According to r²SCAN, FeSi (Pm-3m) has a magnetization M of 0.00 μB/atom. In experiments on FeSi (phase not stated), the saturation moment per atom is 0.1 μB (5 K, disordered alloy, per Fe atom, magnetisation measurements).

At the r²SCAN level, barium tantalum oxide (BaTaO3) (#221) shows a magnetization M of 0.00 μB/atom.

According to r²SCAN, the Sc-Ni-Sn compound Sc4Ni3Sn4 (#146) has a magnetization M of 0.00 μB/atom.

According to r²SCAN, Pm2O3 (Ia-3) (remark: 4f moments left out) has a magnetization M of 0.00 μB/atom.

According to r²SCAN+rVV10, ZnSnSbP (#9) has a magnetization M of 0.00 μB/atom.

At the r²SCAN level, the Fe-Co compound Fe2Co5 (#12) shows a magnetization M of 2.18 μB/atom.

At the r²SCAN level, LiSbSe2 (#141) shows a magnetization M of 0.00 μB/atom.

At the r²SCAN level, Ag2CuAsS4 (#121) shows a magnetization M of 0.00 μB/atom.

According to r²SCAN, Sr3Ni4Zn4 (I-43m) has a magnetization M of 0.00 μB/atom.

According to r²SCAN, Heusler Cu2TiIn has a magnetization M of 0.00 μB/atom.

At the r²SCAN level, the Nb-Co compound Nb2Co (#140) shows a magnetization M of 0.00 μB/atom.

At the r²SCAN level, titanium niobium carbide (TiNb5C4) (#166) shows a magnetization M of 0.00 μB/atom.

At the r²SCAN level, Mg2BN2Br (#166) shows a magnetization M of 0.00 μB/atom.

At the HSE06 level, AgSbS (Pnma) shows a magnetization M of 0.00 μB/atom.

At the r²SCAN level, MgGe(BO3)2 (R-3) shows a magnetization M of 0.00 μB/atom.

At the r²SCAN level, KAsF6 (R-3) shows a magnetization M of 0.00 μB/atom.

According to r²SCAN+U, Dy2NiMnO6 (P21/c) (remark: 4f moments left out) has a magnetization M of 0.50 μB/atom.

According to r²SCAN+U, manganese vanadium oxide (MnV2O5) (#63) has a magnetization M of 0.00 μB/atom.

According to r²SCAN, BaSi2O2N2 (Pbcn) has a magnetization M of 0.00 μB/atom.

According to PBEsol, niobium cobalt boride (NbCoB3) (#63) has a magnetization M of 0.00 μB/atom.

According to r²SCAN, the Mn-Pt compound Mn3Pt7 (#65) has a magnetization M of 0.00 μB/atom.

According to r²SCAN, erbium cobalt boride (ErCoB) (#62) (remark: 4f moments left out) has a magnetization M of 0.00 μB/atom.

According to r²SCAN, the Dy-Pd-In compound DyPdIn (#189) (remark: 4f moments left out) has a magnetization M of 0.00 μB/atom.

At the r²SCAN+rVV10 level, V9Te8 (P1) shows a magnetization M of 0.00 μB/atom.